Simulation summary

Formula, Space group, Method, Mean interband ε″ (800–2500 nm)
Ta5VW6, Immm, r2SCAN, 22